First-principles data

## Y₃Cu₄In₇ [C2/m, No. 12]
r²SCAN results
per-atom electron population of the occupied Y(4d) states: 2.1
DOS-weighted average of E − EF over occupied Y 4d states: -2.14 eV
per-atom electron population of the occupied Cu(3d) states: 9.7
DOS-weighted average of E − EF over occupied Cu 3d states: -3.05 eV
per-atom electron population of the occupied In(5s) states: 1.1
DOS-weighted average of E − EF over occupied In 5s states: -6.03 eV

## CsTl₂AtF₂ [P2₁/m, No. 11]
r²SCAN+rVV10 results
per-atom electron population of the occupied Cs(5p) states: 5.9
occupied Cs 5p band center relative to the valence band maximum: -7.20 eV
per-atom electron population of the occupied Tl(6s) states: 1.8
occupied Tl 6s band center relative to the valence band maximum: -3.57 eV
per-atom electron population of the occupied Tl(6p) states: 0.7
occupied Tl 6p band center relative to the valence band maximum: -2.52 eV